First-principles data

Crystal, Symmetry, System, Theory, me* [m₀]
rhombohedral Al4C3, R-3m, "+4.5% biaxial strain in the (0001) plane, other dimensions held", DFT (PBEsol), 0.30